| Formula | Method | Remark | BDE at 0 K [eV] |
|---|---|---|---|
| ZnCl(OAc) → ZnCl + OAc (gas phase) | B2GP-PLYP-D3(BJ)//ωB97X-D3(BJ) | not checked against measurements | 4.32 |
| gas-phase dissociation Si(iBu)F2 → SiF2 + iBu | ωB97M-V//ωB97X-D3(BJ) | not checked against measurements | 1.50 |
| SiCl3I → SiCl2I + Cl (gas phase) | PBE0-D3(BJ)//ωB97X-D3(BJ) | not checked against measurements | 4.42 |
| gas-phase dissociation InMe3(NHMe2) → InMe3 + HNMe2 | r2SCAN-D4//ωB97X-D3(BJ) | not checked against measurements | 0.80 |
| TaF2Cl2 → TaFCl2 + F (gas phase) | r2SCAN-D4//ωB97X-D3(BJ) | not checked against measurements; a ground state's spin is unsure | 5.97 |
| the gas-phase dissociation Si(OH)(OEt) → Si(OEt) + OH | PBE0-D3(BJ)//ωB97X-D3(BJ) | not checked against measurements | 5.13 |
| gas-phase dissociation InCl(OtBu) → InCl + OtBu | ωB97M-V//ωB97X-D3(BJ) | not checked against measurements | 1.15 |
| the gas-phase dissociation Nb(O)Me → NbMe + O | CCSD(T)//ωB97X-D3(BJ) | not checked against measurements; some of this molecule's thresholds have a large triples correction | 7.76 |